* Mo3Si [No. 223], P in an interstitial position (P(i)), P_P2 = 1 bar, solid solution only, compounds not considered: r2SCAN+rVV10 on rescaled r2SCAN geometries (remark: not checked against measurements) log10 of the phosphorus solubility (atoms per host atom) at 100 °C -63.7, log10 of the phosphorus solubility (atoms per host atom) at 400 °C -37.1, log10 of the phosphorus solubility (atoms per host atom) at 800 °C -24.7
* RhCl(CO)* fragmentation step giving RhCl* + CO* on an Rh(100) slab: RPBE//rev-vdW-DF2 forward barrier E_a,fwd, referenced to the adsorbed reactant 0.41 eV
* a single Ag adatom on Mo(110) under 1.5% of biaxial tension: RPBE (remark: the same calculation in r2SCAN+rVV10 missed its lab check on metal adatoms) adatom adsorption energy, E_ads = E(slab+atom) − E(slab) − E(atom) -2.245 eV
* diffusion of carbon along the Σ3 (112)[1-10] symmetrical tilt grain boundary in face-centered cubic iridium: RPBE (remark: the same calculation in r2SCAN missed its lab check) energy barrier for interstitial carbon migration parallel to [1-10] 0.41 eV, energy barrier for interstitial carbon migration parallel to [11-1] 1.64 eV